{"compound": "GaP", "space_group": "F-43m", "system": "in tension along [100], other stresses relaxed", "method": "DFT-PBEsol", "remark": "the same calculation in r2SCAN missed its lab check", "ideal tensile strength (first maximum of the true stress) [GPa]": 25.1}